Calculated properties

Crystal & Case & Method & Total IAO charge of the explicit outer hydration shell [e] \\
\hline
[Ni(NH$_{3}$)(OH)(H$_{2}$O)$_{4}$]+ (solvent: water) & octahedrally coordinated, triplet spin state & ωB97M-V/SMD//B3LYP-D4 with 12 explicit outer waters & 0.04 \\
[Ga(C$_{2}$H$_{8}$N$_{2}$)(OH)(H$_{2}$O)$_{3}$]²⁺(aq) & octahedral, singlet, ligand bound by 2 amine N; ligand, in any protonation state: ethylenediamine & ωB97M-V/SMD//B3LYP-D4 with 12 explicit outer waters & 0.38 \\